Simulation summary

PET-OMat-S+D3(BJ) (machine-learned potential) run on C₇H₅NO₅ [P1̄], +1.6% biaxial strain parallel to (100) finished: energy relative to the unstrained cell = 0.219 meV/atom, mean in-plane stress, positive in tension = 0.211 GPa